the aqueous conversion of [Hg(C2H7NO)(H2O)3]²⁺ (roughly trigonal bipyramidal, singlet, ligand bound by 1 alcohol OH and 1 amine N, protonated at coordinated alcohol O) to [Hg(C2H7NO)(H2O)2]²⁺ (seesaw, singlet, ligand bound by 1 alcohol OH and 1 amine N, protonated at coordinated alcohol O) (balanced by liquid water; ligand, in any protonation state: ethanolamine) was studied in r²SCAN-D4/SMD//B3LYP-D4 with no outer waters (remark: not checked against measurements), where its standard Gibbs energy change at 25 °C equals 0.9 kJ/mol. Within PBE0-D3(BJ)/SMD//B3LYP-D4 with no outer waters, the aqueous conversion of [MoO3Cl2(H2O)]²⁻ (distorted octahedral, singlet) to [MoO3Cl2]²⁻ (trigonal bipyramidal, singlet) (equation balanced using liquid H2O) (remark: not checked against measurements) is found to have a standard Gibbs energy change at 25 °C of -8.8 kJ/mol. Within ωB97M-V/SMD//B3LYP-D4 with no outer waters, the aqueous conversion of [In(HP2O7)(OH)(H2O)3]⁻ (octahedral, singlet, ligand bound by 2 phosphoryl O, protonated at phosphoryl O) to [In(H2P2O7)(OH)2(H2O)2]⁻ (octahedral, singlet, ligand bound by 2 phosphoryl O, protonated at phosphoryl O ×2) (balanced by liquid water; ligand, in any protonation state: pyrophosphate) (remark: not checked against measurements) is found to have a standard Gibbs energy change at 25 °C of 2.0 kJ/mol. the aqueous conversion of [Ta(NO3)(OH)4(H2O)] (distorted octahedral, singlet, ligand bound by 1 O) to [Ta(NO3)(OH)4] (octahedral, singlet, ligand bound by 2 O) (balanced by liquid water; ligand, in any protonation state: nitrate) was studied in r²SCAN-D4/SMD//B3LYP-D4 with no outer waters (remark: not checked against measurements), where its standard Gibbs energy change at 25 °C equals 9.7 kJ/mol. the aqueous conversion of [Co(C3H5O3)(H2O)5]⁺ (octahedral, quartet, ligand bound by 1 carboxyl O, protonated at alcohol O) to [Co(C3H5O3)(H2O)3]⁺ (trigonal bipyramidal, quartet, ligand bound by 1 alcohol OH and 1 carboxyl O, protonated at coordinated alcohol O) (balanced by liquid water; ligand, in any protonation state: L-lactate) was studied in r²SCAN-D4/SMD//B3LYP-D4 with no outer waters (remark: not checked against measurements), where its standard Gibbs energy change at 25 °C equals 10.9 kJ/mol. Within PBE0-D3(BJ)/SMD//B3LYP-D4 with no outer waters, the aqueous conversion of [Ce(SO4)2(H2O)6]⁻ (tricapped trigonal prismatic, doublet, ligand bound by 3 sulfuryl O) to [Ce(SO4)2(H2O)7]⁻ (capped square antiprismatic, doublet, ligand bound by 2 sulfuryl O) (balanced by liquid water; ligand, in any protonation state: sulfate) (remark: not checked against measurements) is found to have a standard Gibbs energy change at 25 °C of 14.7 kJ/mol. Within LC-ωPBE-D3(BJ)/SMD//B3LYP-D4 with no outer waters, the aqueous conversion of [MoO3F(H2O)]⁻ (distorted trigonal bipyramidal, singlet) to [MoO2F(OH)2]⁻ (square pyramidal, singlet) (equation balanced using liquid H2O) (remark: not checked against measurements) is found to have a standard Gibbs energy change at 25 °C of 4.5 kJ/mol. Within PBE0-D3(BJ)/SMD//B3LYP-D4 with no outer waters, the aqueous conversion of [Co(NO3)(H2O)5]⁺ (octahedral, quartet, ligand bound by 1 O) to [Co(NO3)(H2O)4]⁺ (octahedral, quartet, ligand bound by 2 O) (balanced by liquid water; ligand, in any protonation state: nitrate) (remark: not checked against measurements) is found to have a standard Gibbs energy change at 25 °C of 3.6 kJ/mol. the aqueous conversion of [In(C5H7O2)(H2O)4]²⁺ (octahedral, singlet, ligand bound by 2 carbonyl O) to [In(C5H7O2)(H2O)5]²⁺ (capped trigonal prismatic, singlet, ligand bound by 2 carbonyl O) (balanced by liquid water; ligand, in any protonation state: acetylacetonate) was studied in LC-ωPBE-D3(BJ)/SMD//B3LYP-D4 with no outer waters (remark: not checked against measurements; a structure keeps a stray imaginary mode), where its standard Gibbs energy change at 25 °C equals 22.7 kJ/mol. Within ωB97M-V/SMD//B3LYP-D4 with 12 explicit outer waters and a learned potential's vibrations, the aqueous conversion of [Sn(HO2)(OH)4(H2O)]⁻ (octahedral, singlet, ligand bound by 1 O, protonated at O) to [Sn(H2O2)(OH)5]⁻ (octahedral, singlet, ligand bound by 1 OH, protonated at O and coordinated O) (balanced by liquid water; ligand, in any protonation state: peroxide) (remark: not checked against measurements; unsure by about 10 kJ/mol) is found to have a standard Gibbs energy change at 25 °C of 9.0 kJ/mol. the aqueous conversion of [Zn(C4H5NO4)(H2O)3] (octahedral, singlet, ligand bound by 1 amine N and 2 carboxyl O) to [Zn(C4H5NO4)(H2O)2] (trigonal bipyramidal, singlet, ligand bound by 1 amine N and 2 carboxyl O) (balanced by liquid water; ligand, in any protonation state: iminodiacetate) was studied in r²SCAN-D4/SMD//B3LYP-D4 with no outer waters (remark: not checked against measurements), where its standard Gibbs energy change at 25 °C equals 0.6 kJ/mol. the aqueous conversion of [Ti(C2H4NO2)(OH)3(H2O)] (distorted octahedral, singlet, ligand bound by 1 amine N and 1 carboxyl O) to [Ti(C2H4NO2)(OH)3] (trigonal bipyramidal, singlet, ligand bound by 1 amine N and 1 carboxyl O) (balanced by liquid water; ligand, in any protonation state: glycinate) was studied in PBE0-D3(BJ)/SMD//B3LYP-D4 with no outer waters (remark: not checked against measurements), where its standard Gibbs energy change at 25 °C equals 5.0 kJ/mol. Within LC-ωPBE-D3(BJ)/SMD//B3LYP-D4 with no outer waters, the aqueous-phase transformation of the distorted octahedral complex [SnCl(OH)3(H2O)2] into the trigonal bipyramidal complex [SnCl(OH)3(H2O)] (both singlets) (equation balanced using liquid H2O) (remark: not checked against measurements) is found to have a standard Gibbs energy change at 25 °C of 0.4 kJ/mol. the aqueous conversion of [CaCl(OH)(H2O)5] (distorted pentagonal bipyramidal, singlet) to [CaCl(OH)(H2O)4] (octahedral, singlet) (equation balanced using liquid H2O) was studied in LC-ωPBE-D3(BJ)/SMD//B3LYP-D4 with no outer waters (remark: not checked against measurements), where its standard Gibbs energy change at 25 °C equals -12.5 kJ/mol. Within PBE0-D3(BJ)/SMD//B3LYP-D4 with no outer waters, the aqueous conversion of [Ni(C2HO4)(H2O)5]⁺ (octahedral, triplet, ligand bound by 1 carboxyl O, protonated at carboxyl O) to [Ni(C2HO4)(H2O)4]⁺ (octahedral, triplet, ligand bound by 2 carboxyl O, protonated at carboxyl O) (balanced by liquid water; ligand, in any protonation state: oxalate) (remark: not checked against measurements) is found to have a standard Gibbs energy change at 25 °C of -0.9 kJ/mol. Within LC-ωPBE-D3(BJ)/SMD//B3LYP-D4 with no outer waters, the aqueous conversion of [Co(C6H5N3)(H2O)5]³⁺ (octahedral, singlet, ligand bound by 1 ring N, protonated at ring N) to [Co(C6H5N3)(H2O)5]³⁺ (octahedral, quintet, ligand bound by 1 ring N, protonated at ring N) (ligand, in any protonation state: benzotriazole) (remark: not checked against measurements) is found to have a standard Gibbs energy change at 25 °C of 16.5 kJ/mol. the aqueous conversion of [NbO(O2)(OH)3(H2O)]²⁻ (distorted pentagonal bipyramidal, singlet, ligand bound by 2 O) to [NbO(O2)(OH)3]²⁻ (pentagonal pyramidal, singlet, ligand bound by 2 O) (balanced by liquid water; ligand, in any protonation state: peroxide) was studied in PBE0-D3(BJ)/SMD//B3LYP-D4 with no outer waters (remark: not checked against measurements), where its standard Gibbs energy change at 25 °C equals -10.9 kJ/mol. Within r²SCAN-D4/SMD//B3LYP-D4 with no outer waters, the aqueous conversion of [Cu(C6H6O7)(H2O)3] (octahedral, doublet, ligand bound by 1 alcohol OH and 2 carboxyl O, protonated at carboxyl O and coordinated alcohol O) to [Cu(C6H6O7)(H2O)2] (square pyramidal, doublet, ligand bound by 1 alcohol O and 2 carboxyl O, protonated at carboxyl O ×2) (balanced by liquid water; ligand, in any protonation state: citrate) (remark: not checked against measurements) is found to have a standard Gibbs energy change at 25 °C of 0.3 kJ/mol. the aqueous conversion of [Au(C3H3O4)(OH)(H2O)2]⁺ (square planar, singlet, ligand bound by 1 carboxyl O, protonated at carboxyl O) to [Au(C3H3O4)(OH)(H2O)]⁺ (square planar, singlet, ligand bound by 2 carboxyl O, protonated at carboxyl O) (balanced by liquid water; ligand, in any protonation state: malonate) was studied in LC-ωPBE-D3(BJ)/SMD//B3LYP-D4 with no outer waters (remark: not checked against measurements), where its standard Gibbs energy change at 25 °C equals 3.5 kJ/mol. Within ωB97M-V/SMD//B3LYP-D4 with no outer waters, the aqueous conversion of [Zn(C3H4N2)(H2O)5]²⁺ (octahedral, singlet, ligand bound by 1 ring N, protonated at ring N) to [Zn(C3H4N2)(H2O)4]²⁺ (trigonal bipyramidal, singlet, ligand bound by 1 ring N, protonated at ring N) (balanced by liquid water; ligand, in any protonation state: pyrazole) (remark: not checked against measurements) is found to have a standard Gibbs energy change at 25 °C of 10.9 kJ/mol. the aqueous conversion of [Pb(C4H4O6)(H2O)] (distorted seesaw, singlet, ligand bound by 1 alcohol OH and 2 carboxyl O, protonated at alcohol O and coordinated alcohol O) to [Pb(C4H4O6)(H2O)2] (square pyramidal, singlet, ligand bound by 1 alcohol OH and 2 carboxyl O, protonated at alcohol O and coordinated alcohol O) (balanced by liquid water; ligand, in any protonation state: L-tartrate) was studied in ωB97M-V/SMD//B3LYP-D4 with no outer waters (remark: not checked against measurements), where its standard Gibbs energy change at 25 °C equals 11.8 kJ/mol. Within ωB97M-V/SMD//B3LYP-D4 with no outer waters, the aqueous conversion of [SrF(OH)(H2O)6] (distorted dodecahedral, singlet) to [SrF(OH)(H2O)5] (capped trigonal prismatic, singlet) (balanced by liquid water) (remark: not checked against measurements) is found to have a standard Gibbs energy change at 25 °C of 3.1 kJ/mol. the aqueous conversion of [WO2(H3SiO4)2(H2O)2] (distorted octahedral, singlet, ligand bound by 2 O, protonated at O ×6) to [WO(H3SiO4)2(OH)2(H2O)] (octahedral, singlet, ligand bound by 2 O, protonated at O ×6) (balanced by liquid water; ligand, in any protonation state: silicate) was studied in ωB97M-V/SMD//B3LYP-D4 with no outer waters (remark: not checked against measurements), where its standard Gibbs energy change at 25 °C equals 3.7 kJ/mol. Within ωB97M-V/SMD//B3LYP-D4 with no outer waters, the aqueous conversion of [Cu(NH3)(H2O)2]⁺ (distorted T-shaped, singlet) to [Cu(NH3)(H2O)3]⁺ (tetrahedral, singlet) (balanced by liquid water) (remark: not checked against measurements) is found to have a standard Gibbs energy change at 25 °C of 10.7 kJ/mol.